Simulation summary

Compound & Space group & Case & Method & Nearest-neighbour Al–As distance, charge state +3 [angstrom] \\
\hline
zincblende gallium monoarsenide & F-43m & aluminum at an interstitial site & DD-RSH-CAM & 2.46 \\